Calculated properties

Crystal  Symmetry  Method  Remark  Volume per atom [A^3/atom]
Fe3Al4  C2/m  PET-OMat-S (machine-learned potential)  doubtful: it relaxed to a cell whose proportions differ from the given one's by over 8%  13.4